{"formula": "tetragonal Cd8Al intermetallic", "sg": "I4/mmm", "xc": "r2SCAN meta-GGA", "mean density of states in a window of roughly ±0.2 eV centred on E_F [states/eV per atom]": 0.315}
{"formula": "trigonal GaIn5S3Se3", "sg": "P3m1", "case": "+1.5% biaxial strain in the (0001) plane", "xc": "rVV10", "V/N [A^3/atom]": 28.6}
{"formula": "cubic HfWCu4 intermetallic", "sg": "F-43m", "xc": "HSE06 hybrid DFT", "remark": "doubtful", "formation energy [eV/atom]": 0.22}
{"formula": "tetragonal AuMg4 intermetallic", "sg": "I4/mmm", "xc": "r2SCAN meta-GGA", "calculated band gap [eV]": 0.00}
{"formula": "orthorhombic Ga3In2P4Sb", "sg": "Imm2", "xc": "PET-MAD-S 1.6 (machine-learned potential)", "Debye temperature Θ_D from the average sound velocity [K]": 314.0}
{"formula": "trigonal Cd2SeTe5Zn4", "sg": "P3m1", "xc": "TASK", "electron effective mass [m_0]": 0.18}
{"formula": "rhombohedral As2In5N2P", "sg": "R3m", "xc": "PET-OMAD-S (machine-learned potential)", "remark": "without LO-TO splitting", "ω_max(Γ) [1/cm]": 514}
{"formula": "tetragonal Ti2TaN3 (titanium tantalum nitride)", "sg": "I4/mmm", "xc": "PET-OMAD-S (machine-learned potential)", "compression modulus [GPa]": 277}
{"formula": "tetragonal Ti4TaCu3 intermetallic", "sg": "P4/mmm", "xc": "DFT (PBEsol)", "formation energy [eV/atom]": -0.03}
{"formula": "tetragonal Hg2SnPbAs4 (mercury tin lead arsenide)", "sg": "I-42m", "xc": "HSE12s", "V/N [A^3/atom]": 29.1}
{"formula": "monoclinic CdCu2S2SiTe2", "sg": "C2", "case": "-1% uniaxial strain along [001]", "xc": "r2SCAN meta-GGA", "calculated E_g (direct) [eV]": 1.005}
{"formula": "tetragonal Mg3Y2Hf intermetallic", "sg": "P4/mmm", "xc": "DFT-LDA", "formation energy [eV/atom]": 0.03}